DFT results

Compound	Space group	Case	Theory	Remark	Hafnium-177 hyperfine interaction tensor eigenvalue closest to zero [MHz]	Hafnium-177 hyperfine interaction tensor eigenvalue with the middle absolute value [MHz]	¹⁷⁷Hf A-tensor eigenvalue of largest magnitude [MHz]
monoclinic HfO<sub>2</sub>	P2<sub>1</sub>/c	W interstitial defect (W<sub>i</sub>), charge +3, spin 1/2, about C1 symmetry, nucleus: Hf with 7 O at 2.07 to 2.21 Å, 2.85 Å from the atom with the most spin	HSE06 hybrid DFT	hardly checked against measurements for such a metal; the isotropic part lacks core polarization	-3.92	-7.07	7.14